First-principles data

Within PET-OMat-S (machine-learned potential), InAlScYN₄ (Pmm2) (remark: doubtful: the cell and its end members may not have kept one structure) is found to have an enthalpy of mixing ΔH_mix from the Pmm2 end members YScIn₂N₄ and YScAl₂N₄ of 22.63 meV/atom.